crystal; case; functional; remark; e²Qq/h (⁵⁵Mn) [MHz]
wurtzite GaN; Mn_Ga-v_N, charge 0, spin 5/2, about Cs symmetry, nucleus: Mn with 3 N at 2.06 Å, part of the defect and with the most spin; DD-PBE0 on HSE06 geometries; not checked against measurements; 56.4